DFT results

wurtzite AlN with Y on 8.33% of the cation sites, (0001) film at +3% biaxial strain, one quasi-random Al44Y4N48 cell by LDA (remark: not checked against measurements) => basal-plane static dielectric constant at fixed strain 9.34, static dielectric constant along c at fixed strain 11.69
gas-phase reaction In(tBu)3 → In(tBu)2 + tBu by ωB97M(2)//PBE0-D3(BJ) (remark: not checked against measurements) => DH_298 (bond dissociation enthalpy) 212.4 kJ mol⁻¹
methyl-functionalized amorphous SiO2 (model of SiOCH) with 2.8 Si-CH3/nm² and 1.4 OH/nm², reaction O-H* + RuCp2 → O-Ru(C5H5)* + CpH (RuCp2 = bis(cyclopentadienyl)ruthenium), supercell area 1.45 nm², p_gas = 10 Pa by transition-state theory on HSE06-D3(BJ)//r2SCAN+rVV10 (remark: r2SCAN+rVV10 missed its lab check on sticking probabilities; a lower path may exist; one patch of a glass that a learned potential made; the slab may have a lower form) => log10(r_net / s⁻¹) per site at 150 °C, competing reactions neglected -19.6, log10(r_net / s⁻¹) per site at 250 °C, competing reactions neglected -15.0, log10(r_net / s⁻¹) per site at 350 °C, competing reactions neglected -12.1, log10(r_net / s⁻¹) per site at 450 °C, competing reactions neglected -10.2
amidinate-to-amidine conversion on Cu(111) (iPr-amd* + HCOOH* → HiPr-amd* + HCOO*), HiPr-amd: N,N'-diisopropylacetamidine, iPr-amd: N,N'-diisopropylacetamidinate by r2SCAN+rVV10//rev-vdW-DF2 (remark: the same calculation in rev-vdW-DF2 missed its lab check) => transition-state energy relative to the separately adsorbed reactants 0.08 eV
anatase TiO2 (space group I41/amd), interstitial carbon (C_i) diffusion, path: the lowest for long-range travel, charge +4 by r²SCAN (remark: not checked against measurements) => migration barrier Em 1.35 eV, migration volume (positive if pressure raises the barrier) 1.4 Å3, strain derivative of the migration barrier for biaxial strain in the (001) plane (tensile positive) -59 meV/%, lower limit over orientations of the slope of hopping barrier versus tensile strain, uniaxial loading along [100] -34 meV/%, highest change in migration barrier per unit tensile strain over all orientations, uniaxial stress along [100] -14 meV/%
CH3NC(ads) → CH2NC(ads) + H(ads) on the Mo(110) surface by harmonic transition-state theory on r2SCAN+rVV10//rev-vdW-DF2 (remark: the same calculation in rev-vdW-DF2 missed its lab check on barriers) => log10 of the forward rate constant in s⁻¹ at 200 °C 3.5, log10 of the forward rate constant in s⁻¹ at 300 °C 5.1, log10 of the forward rate constant in s⁻¹ at 400 °C 6.3, log10 of the site-normalized backward rate constant in s⁻¹ at unit coverages, 300 °C 4.3
titanium impurity at the CSL Σ5 (210)[001] symmetric tilt boundary in fcc rhodium, solute on the most highly compressed Rh site, 0.81 nm² of boundary per solute atom by r²SCAN (remark: this method missed its lab check) => energy of the segregated solute minus that of the solute on a substitutional site in bulk Rh -0.07 eV
wet-etch step in which aqueous F⁻ breaks the Ge-Sn bond of the GeSn cluster model GeH3-SnH3, 1 M etchant, +3 explicit H2O, direct reaction, no adduct formed by ωB97M-V/C-PCM//B3LYP-D4 (remark: this method missed its lab check; the change with temperature is unreliable) => log10 k (Eyring, per bond, k in s⁻¹, 80 °C, 1 M etchant) -7.9